Simulation summary

| compound | system | functional | remark | log10 of the backward rate constant in site⁻¹ s⁻¹ at 300 °C and unit coverages |
|---|---|---|---|---|
| surface reaction H2O2(ads) → 2 OH(ads) on Mo(110) with 2.3 preadsorbed Cp ligands per nm² | slab cell with a surface area of 1.75 nm² | harmonic transition-state theory on optB88-vdW//rev-vdW-DF2 | the same calculation in rev-vdW-DF2 missed its lab check on clean surfaces' barriers; no saddle, as the path falls straight to the products; may be too fast, as any rise to the separated fragments isn't counted; a reactant or product has no intact minimum | -31.2 |
| surface dissociation step CH3CNC(CH2)CH2* + * → CH2C(CH2)NCCH2* + H* on Co/Si-terminated CoSi2(110) | - | harmonic transition-state theory on RPBE//rev-vdW-DF2 | - | 8.2 |